First-principles data

According to DFT-r2SCAN, a Ga atom (bonded to 4 O; 2.85 Å from the defect) at interstitial H (charge +1; as a hydroxyl; nearest metals In at 2.4 Å, In at 2.6 Å, In at 2.7 Å, Ga at 2.8 Å and Ga at 2.8 Å) in amorphous In-Ga-Zn oxide (In:Ga:Zn = 4:1:1) (remark: such values missed their lab check; a learned potential made the glass; includes a lasting rearrangement of the glass) has a NQCC C_Q for Ga-71 of 16.9 MHz and an EFG tensor asymmetry of 0.87.

At the harmonic transition-state theory on optB88-vdW//rev-vdW-DF2 level, the reaction Ir(acac)(CO)2* → Ir(CH3C(O)CC(CH3)O)(CO)2* + H* on Ir(111) precovered with 11.2 Al per nm² (1.61 nm² cell, acac: acetylacetonate) (remark: the same calculation in rev-vdW-DF2 missed its lab check on clean surfaces' barriers; the surface itself rearranges; a bond is so stretched that an adsorbate may be little more than its pieces; the layer rearranges into a higher form than its reference, and a lower one may exist; it may split as it lands; the barrier may be far too high, as the path may not begin at the reactant's lowest pose; the search may have missed a lower arrangement of the layer; the barrier may be too low, as DFT didn't follow the whole path; may be too fast, as any rise to the separated fragments isn't counted) shows a base-10 logarithm of the forward reaction rate constant in s⁻¹ at 200 °C of 0.0, a base-10 logarithm of the forward reaction rate constant in s⁻¹ at 300 °C of 2.1 and a base-10 logarithm of the forward reaction rate constant in s⁻¹ at 400 °C of 3.7.